First-principles data

Within DFT (r2SCAN), B substituting for Zn in HgZnSe2 in P-4m2 (1 in 8) is found to have a ΔE_sub of 3.13 eV. Within MACE-MPA-0 (machine-learned potential), N on the O site in tetragonal KBaTa2O6 in I4/mmm (1 of 18 replaced) is found to have a ΔE_sub of 2.74 eV. The (10-10) surface of NbCrSi in P-62m (11.4 Å film) was studied in DFT (PBEsol), where its net magnetic moment μ equals 0.23 μB/atom. Within hybrid DFT (HSE06), a neutral O self-interstitial in monoclinic Cs2U2O7 in C2/m (relative to the pure elements, supercell of 33 atoms) (remark: doubtful: it includes the strain energy of another functional's geometry) is found to have a formation energy E_f of 1.34 eV. A neutral Cd-on-Zn antisite (site 2 of 2) in BeCdZn2S4 in R3m (32-atom cell) was studied in hybrid DFT (HSE06), where its computed widest DOS gap near the Fermi level EF equals 2.882 eV and its computed energy gap between occupied and unoccupied states equals 2.882 eV. A (100)-oriented surface of tetragonal GaSb in I-4m2 (8.2 Å thin film) was studied in DFT (PBEsol), where its density of states N(E) averaged over approximately EF ± 0.2 eV equals 0.395 states/eV per atom. A slab model of the (110) surface of CaSnO3 (≈12-Å-thick layer with the outermost Ca substituted by Sr, indices in the ordered crystal's lattice basis) was studied in hybrid DFT (HSE06) (remark: doubtful: the cells may differ in a second way, such as a distortion that only some of them made, so their differences needn't come from the stated change), where its computed minimum direct band gap equals 3.547 eV. Within DFT (r2SCAN), orthorhombic Hf2TaCo4Ge2Si2 in Imm2 is found to have a crystallographic density Dx of 10.73 g/cm^3, a mean distance to the closest neighbouring atom of 2.418 Å, a unit cell dimension a of 3.726 Å, a cell length b of 6.449 Å, a unit-cell parameter c of 12.56 Å and a mean nearest-neighbour (NN) distance of tantalum for a coordination number of 6 of 2.702 Å. PbSbO2I in Cmcm was studied in DFT (PBEsol), where its V/N equals 21.3 Å^3/atom. Within r2SCAN-L, monoclinic La3Y3P2As4 in C2 (remark: doubtful: it includes the strain energy of another functional's geometry) is found to have a formation enthalpy of -1.74 eV atom⁻¹. A (010)-oriented surface of monoclinic CoNiCu4 in Cm (4.9 Å thin film) was studied in DFT (r2SCAN), where its surface energy γ equals 1.94 J/m². Within r2SCAN+D3(BJ), trigonal Cd2HgSe2Te in P3m1 is found to have a V/N of 30.5 Å^3/atom. Within DFT (r2SCAN), LiInSi2O6 in C2/c is found to have a computed minimum direct band gap of 4.700 eV. Within r2SCAN0, rhombohedral NaScBi2O6 in R3 (remark: doubtful) is found to have a computed widest DOS gap near the Fermi level EF of 3.019 eV. Within DFT (r2SCAN), Ag on the Sn site (site 1 of 3) in monoclinic Sn5HgSe6 in C2/m (1 of 15 replaced) is found to have a unit cell dimension a of 7.244 Å, a cell length b of 12.58 Å, a unit-cell parameter c of 7.322 Å, an avg. dopant–NN distance (6 neighbors) of 2.978 Å and a relative change in volume per atom of -0.763 %. The neutral O interstitial in trigonal Zn6S3Se2Te in P3m1 (relative to the pure elements, supercell of 36 atoms) was studied in DFT (r2SCAN), where its formation energy E_f equals -0.02 eV.